{"formula": "Co4LaCaGe4", "sg": "P4/mmm, tetragonal", "xc": "HSE06 hybrid DFT", "average DOS within approximately ±0.2 eV of the Fermi level [states/eV per atom]": 0.348}
{"formula": "Pd6NbTa", "sg": "P-6m2, hexagonal", "case": "(11-20)-plane biaxial strain: -2%", "xc": "WC", "average DOS within approximately ±0.2 eV of the Fermi level [states/eV per atom]": 0.557}
{"formula": "Ti2TaAl3", "sg": "Cmmm", "case": "-2.4% uniaxial strain along [100]", "xc": "AM05", "average DOS within approximately ±0.2 eV of the Fermi level [states/eV per atom]": 0.693}
{"formula": "TaCoSn", "sg": "P-62m", "xc": "OFR2", "remark": "doubtful: the average over energy may be far from the value at the Fermi level itself, and can even change the other way", "average DOS within approximately ±0.2 eV of the Fermi level [states/eV per atom]": 0.653}